Calculated properties

formula; symmetry; case; method; remark; electron affinity χ [eV]
orthorhombic ZnGeN2(100) slab; Pna21; 5.4 Å film; PBEsol; -; 4.25
MgSn5O6; Pmm2; sheet, 1 layer; rVV10; doubtful: it relaxed to a cell whose proportions differ from the given one's by over 8%; 2.86
Ga2TeSe; -; sheet; PBEsol; doubtful; 3.83
W2SSe3; P2/m; sheet, 2 layers; PBE; -; 3.79